{"compound": "ordered La2Si0.5Ge0.5Br2", "space_group": "P2/m, no. 10", "method": "rev-vdW-DF2", "mean bond length at the Si site for 6-fold coordination [Å]": 3.049, "mean bond length at the Ge site for 6-fold coordination [Å]": 3.054}
{"compound": "Zr3Ni4Si3Ge", "space_group": "Imm2, no. 44", "method": "r2SCAN meta-GGA", "mean bond length at the Si site for 6-fold coordination [Å]": 2.432}
{"compound": "ordered ZnSi0.25Ge0.75O3", "space_group": "P-1, no. 2", "method": "DFT (PBEsol)", "mean bond length at the Si site for 6-fold coordination [Å]": 1.820}
{"compound": "TiSi3O8", "space_group": "Immm, no. 71", "method": "r2SCAN meta-GGA", "mean bond length at the Si site for 6-fold coordination [Å]": 1.800}